Simulation summary

Within PET-OMAD-S (machine-learned potential), tetragonal GaPt2TiSr (I-4m2, No. 119) (-0.5% biaxial strain in the (001) plane) is found to have a volume per atom of 19.6 Å3/atom.